Q: What does DFT (r2SCAN) give for Zn4P6N12S (space group I-43m)?
A: The specific heat at constant volume at 298 K is 0.527 J/g·K.

Q: What does DFT (r2SCAN) give for orthorhombic ordered Mg0.75Cd0.25O (space group Pmn21)?
A: The specific heat at constant volume at 298 K is 0.604 J/g·K.

Task: estimate the DFT (r2SCAN) result for rhombohedral O8 S2 Sr1 Zn1 (space group R-3).
Answer: specific heat at constant volume at 298 K 0.574 J/g·K

Q: What does DFT (r2SCAN) give for monoclinic Cu1 O8 P2 Sr2 (space group C2/m)?
A: The specific heat at constant volume at 298 K is 0.523 J/g·K.